Computed values

a 8-cation-layer (11-20) free-standing slab of La2O3 in the hexagonal P-3m1 phase (indexed on a 3.9 × 3.9 × 6.1 Å cell, with 4 H2O taken up on each face per 41 Å² cell) was studied in LDA on r²SCAN+rVV10 geometries (remark: not checked against measurements), where its ΔE with bulk hexagonal (P-3m1) and free H2O at 0 K as references equals -381.2 meV per cation.